DFT results

Eliashberg theory (on r2SCAN's linear response, with PBEsol's spin-orbit correction) gives A15 AuZr$_3$ a clean-limit coherence length (r2SCAN, with any SOC correction) of 103 nm, a product λ⟨ω²⟩ of EPC constant and mean square phonon frequency in r2SCAN, with any SOC correction of 168 meV² and a logarithmic average phonon frequency ω$_{log}$ in r2SCAN, including any spin-orbit correction of 14.6 meV.
Eliashberg theory (on r2SCAN's linear response, with PBEsol's spin-orbit correction) predicts that monoclinic Rh$_3$Te$_4$ (C2/m) has a clean-limit coherence length (r2SCAN, with any SOC correction) of 338 nm, a product λ⟨ω²⟩ of EPC constant and mean square phonon frequency in r2SCAN, with any SOC correction of 108 meV² and a logarithmic average phonon frequency ω$_{log}$ in r2SCAN, including any spin-orbit correction of 12.3 meV.